First-principles data

| Formula | Method | Minimum principal in-plane strain of the film relative to its bulk bcc (110) plane (tension positive) [%] | ε_max, principal misfit strain referenced to the film's own bcc (110) (tensile positive) [%] | Misfit strain ε_m, fcc (111) reference at equal volume per atom (tensile positive) [%] |
|---|---|---|---|---|
| pseudomorphic Fe on monolayer h-BN | r2SCAN+rVV10 | -12.4 | 7.2 | -1.7 |